Simulation summary

DFT-r2SCAN run on amorphous oxide of In and Ga in the atomic ratio 1:1, O atom (bonded to 2 In and 2 Ga; to 1 In and 2 Ga without the defect; 3.00 Å from the defect) at an O vacancy with one H 2.1 Å away (charge -1; as H on metal; the missing O was bonded to 2 In and 1 Ga; the metals nearest to the vacant site are Ga at 1.6 Å, In at 2.0 Å, In at 2.2 Å, In at 3.7 Å and Ga at 3.7 Å) (remark: such values missed their lab check; a learned potential made the glass; it may ionize in a larger cell; metals trap two of the electrons, and in HSE06 such forms are almost never as stable as charge +1) finished: quadrupole coupling C_Q of ¹⁷O = 3.54 MHz, field-gradient asymmetry η = 0.45